Computed values

HfC (No. 225), hydrogen diffusing interstitially, tunneling neglected, 1 bar H₂, assuming a dilute solution and no compound formation
functional: PBEsol + harmonic transition-state theory on rescaled r2SCAN geometries and vibrations
remark: not checked against measurements
log10 permeability in atoms/(m·s) at 100 °C: 2.4
log10 permeability in atoms/(m·s) at 400 °C: 9.7
log10 permeability in atoms/(m·s) at 800 °C: 13.2

SrTiO₃ (perovskite), (001) film at +0.5% biaxial strain, space group Ima2, pseudocubic axes a ≤ b, single domain at 0 K and fixed strain
functional: LDA
remark: the same calculation in r2SCAN+rVV10 missed its lab check; a very soft mode makes the permittivity uncertain normal to the film; the cell is polar, so this may be a frozen ferroelectric's response; its symmetry isn't settled; omits the quantum motion that keeps real SrTiO3 non-polar
lower bound on the mean static permittivity: 320
zero-frequency dielectric constant for E ⊥ film plane: 335
lower bound on the static permittivity along a: 340
lower bound on the static permittivity along b: 340
c-axis static dielectric constant: 335